formula & symmetry & functional & remark & C$_{44}$ [GPa] & polycrystalline Poisson's ratio ν (Hill average) & longitudinal wave speed c$_L$ in a polycrystal [km/s] & S-wave velocity of the polycrystalline material [km/s] & Θ$_D$ (elastic) [K] \\
\hline
In1 Ir1 Rh1 Ti1 & I$\bar{4}$m2 & PET-MAD-S 1.6 (machine-learned potential) & - & 92.66 & 0.321 & 5.008 & 2.570 & 342.9 \\
C1 Mn1 Y1 & P4$_2$/mmc & HSE & not the ground state; doubtful & 53.82 & 0.265 & 5.672 & 3.207 & 411.7 \\
O6 Ta1 Ti1 V1 & P4$_2$nm & PET-OMat-S (machine-learned potential) & - & 49.26 & 0.337 & 7.109 & 3.524 & 525.6 \\
N8 Y5 Zr3 & R$\bar{3}$m & PET-MAD-S 1.6 (machine-learned potential) & - & 145.6 & 0.184 & 7.564 & 4.709 & 647.3 \\